First-principles data

Ga7AlAs8 (Pm)
functional: r²SCAN
lattice parameter a: 6.586 Å
cell parameter along the b axis: 7.995 Å
lattice constant c: 6.918 Å